With r2SCAN, we obtain for ScIr₂In (space group Fm3̄m, No. 225) a magnetization M of 0.00 μB/atom.

Calculations on Sr₂Zn₃As₂O₂ (space group I4/mmm, No. 139) with r²SCAN, from the elastic constants yield a polycrystalline longitudinal sound velocity of 4.86 km s⁻¹, a polycrystalline shear wave velocity v_s of 2.83 km s⁻¹ and a Debye characteristic temperature from elastic data of 357 K.

Calculations on the (112̄0) face of SmMgPt (space group P6̄2m, No. 189) with r2SCAN yield a specific surface energy of 1.05 J/m^2.

With r2SCAN, we obtain for a neutral Ga vacancy in chalcopyrite AgGaSe2 (space group I-42d) (Ga-rich) a defect formation enthalpy ΔH_f of 3.85 eV.

With r2SCAN, we obtain for Mn₃Ga₉Ge (space group P6₃/mmc, No. 194) a maximum atomic magnetic moment μ_max of 3.03 μB, a magnetisation μ_0M of 0.00 T, a magnitude of the spin polarization at the Fermi level of 0.00 % and an energy gain of the FM state over the most stable alternative spin configuration of -72 meV per magnetic atom.

Calculations on Bi₂Ta₃S₆ (space group P6₃/mcm, No. 193) with r2SCAN yield a ρ of 7.68 g cm⁻³, an energy relative to competing phases of -38 meV atom⁻¹, an E_coh per atom of 5.22 eV atom⁻¹ and a total DOS at the Fermi energy of 0.30 per eV per atom.

With r²SCAN+rVV10, we obtain for the (213̄0) face of B82-Zr₂Al (space group P6₃/mmc, No. 194) a specific surface energy of 2.09 J/m^2.

Calculations on FeAlTiO₅ (space group C2/m, No. 12) with r²SCAN+U yield a computed minimum direct band gap of 2.50 eV.

With HSE06, we obtain for NaCuIn₂S₄ (space group I4̄, No. 82) a magnetization M of 0.00 μB/atom.

Calculations on In2MoO6 (space group P321) with the study of doping limits (r²SCAN+rVV10, against HSE06's band edges) yield an E_F − E_V at the p-type doping limit of 2.32 eV and an upper limit of the Fermi level under n-type doping, measured down from the CBM of 0.17 eV.

Calculations on Pt₂Te₃ (space group R3̄m, No. 166) with rev-vdW-DF2 yield a ρ of 10.61 g cm⁻³, an energy relative to competing phases of -2 meV atom⁻¹ and a total DOS at the Fermi energy of 0.29 per eV per atom.

With r²SCAN+rVV10, we obtain for CsMnP (space group P4/nmm, No. 129) a heat of formation of -0.69 eV atom⁻¹.

With r²SCAN+D4, we obtain for the (130) face of germanium telluride (GeTe) (space group Cmcm, No. 63) a work function φ of 4.24 eV. In experiments on GeTe (R3m), the work function is 4.8 eV (2e+20 carriers per cm³, p-type, from Al-Al2O3-GeTe junction, tunnelling).

Calculations on Y₃ZnSi₂ (space group Pnma, No. 62) with HSE06 yield a computed band gap of 0.00 eV.

With r2SCAN, we obtain for CeMgRh (space group P6̄2m, No. 189) a heat of formation of -0.57 eV atom⁻¹.

Calculations on Hf₄CoN₂ (space group Cmcm, No. 63) with r2SCAN (remark: the magnetic order is undecided) yield a magnetization M of 0.00 μB/atom.